the reaction (Cp)* → cyclo[CCHCHCHCH]* + H* on Si-terminated C49-TiSi2(021) (axes a < c < b)
functional: optB88-vdW//rev-vdW-DF2
remark: the same calculation in rev-vdW-DF2 missed its lab check
activation energy from the adsorbed reactant: 0.89 eV

rearranged form of amorphous SiO2 with free OH, after adsorbing 4.1 HF per nm², reaction HF(g) → HF(surface, split or whole), 1.45 nm² cell
functional: rev-vdW-DF2//r²SCAN+rVV10
remark: not checked against measurements; a rebuilt layer, which a real surface needn't reach; its edge-sharing tetrahedra may be unusually reactive; one patch of a glass that a learned potential made
mean ΔE_rxn from zero up to this coverage: -1.31 eV
average reaction energy from 2.8 per nm² to this coverage: -0.77 eV

electron-impact fragmentation of RuBr4 gas into the cation RuBr3⁺ and the atomic anion Br⁻
functional: PBE0-D3(BJ)//ωB97X-D3(BJ)
remark: not checked against measurements; a ground state's spin is unsure
thermochemical threshold at 0 K: 7.86 eV

β-Si3N4 (0001) facet functionalized with NH2 at 6.0/nm² and NH at 6.0/nm², C atom (bonded to 3 H and C; one of 8 alike) of intact adsorbed Hf(OiPr)4, adsorbed at a surface density of 0.67 × 10¹⁴ per cm²
functional: r²SCAN ΔSCF on r²SCAN+rVV10 geometries
remark: its lab check passed, but had no case like this
C 1s core-level binding energy (CLBE, from the surface's pre-adsorption vacuum level, aligned to one measured peak): 289.19 eV

glassy Ga2O3, O atom (bonded to 3 Ga; 2.88 Å from the defect) at an O vacancy holding one H (charge +1; as H on metal; the missing O was bonded to 3 Ga; nearest metals Ga at 1.8 Å, Ga at 2.0 Å, Ga at 2.3 Å, Ga at 3.1 Å and Ga at 3.2 Å)
functional: r2SCAN
remark: such values missed their lab check; a learned potential made the glass
¹⁷O quadrupolar coupling constant C_Q: 4.96 MHz
EFG tensor asymmetry: 0.76

strontium-doped HfO2 in the polar Pca2_1 phase, Sr on 6.25% of cation sites with compensating V_O on 3.12% of O sites, ε_biax = 0%, (111) film, one Hf30Sr2O62 SQS, monodomain, axes: 1 long, 3 along P (P = 0 in fluorite)
functional: r2SCAN
remark: not checked against measurements
e33 piezoelectric coefficient: -1.24 C/m2
e31 piezoelectric coefficient: -1.57 C/m2
e32 piezoelectric coefficient: -1.65 C/m2
e15 piezoelectric coefficient: -0.39 C/m2
e24 piezoelectric coefficient: 0.45 C/m2

Si(111):H (1 H per top Si), etch step (*Si)2Si(OH)2 + H2O(g) → (*Si)Si(OH)3 + *SiH (H2O breaking the Si-Si back bond; once the site has reacted with 1 H2O), lateral cell size: 1.15 nm²
functional: rev-vdW-DF2//r²SCAN+rVV10
remark: r2SCAN+rVV10 missed its lab check on barriers
reaction barrier measured from the adsorbed initial state: 1.34 eV
ΔE‡ measured from the separated reactants: 0.87 eV
ΔE‡_rev: 1.48 eV

gas-phase dissociative electron attachment e⁻ + LaCl2(OMe) → LaCl2⁻ + OCH3
functional: CCSD(T)//ωB97X-D3(BJ)
remark: not checked against measurements
thermochemical threshold at 0 K: 3.62 eV